Simulation summary

According to r²SCAN, β-Ga<sub>2</sub>O<sub>3</sub> (-201) covered by WB<sub>2</sub> has an interface energy of 1.15 J/m².
At the r²SCAN level, crystalline Pt3Au on amorphous Al2O3 with 2 O/nm² between them (remark: a learned potential made the glass) shows a work function of the parted electrode of 5.952 eV and a unrelaxed work of separation of 1.177 J/m².